Simulation summary

PBEsol gives Cl6LiRbSn [P312, No. 149] a V/N of 29.5 A^3/atom.
LDA predicts that the (11-20) surface plane of CCrNZr [R3m, No. 160] (film thickness 4.7 Å) (remark: not the ground state; doubtful: it includes the strain energy of another functional's geometry) has a surface energy γ of 2.91 J m⁻².
LDA gives Sc2Ge3S3Te3 [R3m] an electronic density of states near the Fermi level (within about 0.4 eV) of 0.292 states/eV per atom.
HSE06 gives RbKAgAs [P21/m] (remark: doubtful: it includes the strain energy of another functional's geometry) a ΔH_f of -0.43 eV/atom.